First-principles data

crystal; space group; case; method; remark; result
InP; F-43m; coherent twin boundary on (111), a rotation twin, under 2% compressive biaxial strain in the plane; r²SCAN; -; "expansion normal to the fault 0.005 Å; step in an electron's potential energy across the fault (going towards the cation face) 0.006 eV"
As1 In1; F-43m, no. 216; intrinsic stacking fault (ISF) on (111), with 2×10²⁰ free holes per cm³; r²SCAN; -; expansion normal to the fault 0.031 Å
Si; Fd-3m, no. 227; hexagonal stacking inclusion, four layers thick, on (111), both faces together; r²SCAN; -; expansion normal to the fault 0.086 Å
As1 Ga1; F-43m, no. 216; (111) coherent twin boundary, a rotation twin, under 3% tensile strain along the plane's normal, counting the work against that constant stress; r²SCAN; -; "expansion normal to the fault 0.01 Å; step in an electron's potential energy across the fault (going towards the cation face) -0.002 eV"
(111) ISF in zb-Cd0.5Mg0.5Te (random alloy); -; without segregation; r²SCAN; -; expansion normal to the fault 0.01 Å
Zn; P63/mmc; I3 (T2) stacking fault on (0001); r²SCAN; rough; expansion normal to the fault 0.14 Å
AlSb; F-43m; intrinsic stacking fault on (111), with 10×10²⁰ free holes per cm³; r²SCAN; -; expansion normal to the fault 0.038 Å
Al1 Ir1; Pm-3m, no. 221; (110) antiphase boundary, with a shift of 1/2[1-11], after sliding sideways from the ideal structure, under 2% compressive biaxial strain in the plane; r²SCAN; rough; expansion normal to the fault 0.18 Å
CdTe; F-43m; antiphase boundary on (110), after sliding sideways from the ideal structure, under 3% compressive strain along the plane's normal, counting the work against that constant stress; r²SCAN; -; expansion normal to the fault 0.105 Å
S1 Zn1; F-43m, no. 216; intrinsic stacking fault (ISF) on (111), under 3% tensile strain along the plane's normal, counting the work against that constant stress; r²SCAN; -; "expansion normal to the fault 0.013 Å; step in an electron's potential energy across the fault (going towards the cation face) 0.017 eV"
SiC; P63mc; triple Shockley stacking fault (5,3) on (0001), 4H polytype, Zhdanov numbers counted towards the Si face; r²SCAN; -; "expansion normal to the fault -0.015 Å; step in an electron's potential energy across the fault (going towards the cation face) -0.258 eV"
Al1 P1; F-43m, no. 216; extrinsic-type stacking fault on the (111) plane; r²SCAN; -; "expansion normal to the fault 0.018 Å; step in an electron's potential energy across the fault (going towards the cation face) 0.066 eV"